| compound | symmetry | system | method | remark | result | measured |
|---|---|---|---|---|---|---|
| VPt2Se4Te2 | C2/m, no. 12 | - | r2SCAN+D3(BJ) | - | DOS near EF (about ±0.4 eV) 0.379 states/eV per atom; electron spin polarization in an energy window around EF 35.62 %; largest atomic spin magnetic moment 1.774 μ_B | - |
| Ca3SiO | Imma | Ta substituting for Ca (10-fold site), 1 in 18 | PET-OMat-S (machine-learned potential) | - | substitutional energy 3.56 eV | - |
| PdAl2 | Fm-3m, no. 225 | Mn-on-Pd substitution (MnPd), on 1 of 16 sublattice sites | r2SCAN+rVV10 | - | electron spin polarization in an energy window around EF -5.98 %; largest atomic spin magnetic moment 3.329 μ_B | - |
| NbCo (001) surface | Pnma, no. 62 | 7.5 Å thick layer | HSE06 | - | DOS near EF (about ±0.2 eV) 0.604 states/eV per atom | - |
| W2Cr (001) surface | Cmcm, no. 63 | 6.5 Å thick layer | LDA | doubtful: it includes the strain energy of another functional's geometry | surface energy per unit area 3.63 J/m² | - |
| Mo3S5Se | P3m1, no. 156 | - | r2SCAN | - | theoretical width of the largest electronic gap close to EF 0.697 eV; theoretical gap between the highest occupied and lowest unoccupied levels 0.697 eV | - |
| TiAu4 | I4/m, no. 87 | - | LDA | doubtful: the average over energy may be far from the value at the Fermi level itself, and can even change the other way | DOS near EF (about ±0.4 eV) 0.773 states/eV per atom | - |
| Pt6PdSn | P4/mmm | neutral Sn vacancy, 32-atom cell, from the pure elements | PBEsol | - | energy of formation 2.44 eV | - |
| Sr3V2O8 | R-3m | Na substituting for Sr (10-fold site), 1 in 6 | HISS | - | theoretical width of the largest electronic gap close to EF 4.045 eV; theoretical gap between the highest occupied and lowest unoccupied levels 0.056 eV; net spin magnetic moment per cell 1 μ_B; largest atomic spin magnetic moment 0.327 μ_B | undoped Sr3V2O8 (rhombohedral, R-3m): optical gap = 3.85 eV (fundamental absorption boundary, optical absorption) |
| TaAs | P63/mmc | (11-20) surface, 10.0 Å film | PBEsol | - | E_vac − EF 4.39 eV | - |
| K2Pd3Te4 | Fmmm | (001) surface, 6.7 Å film | PBEsol | - | theoretical bandgap energy 0.56 eV | - |
| ordered Ge0.4Si0.6 (110) surface | C2/c, no. 15 | 9.4 Å thick hydrogen-passivated film | r2SCAN | - | ionization potential (IP) 4.89 eV | - |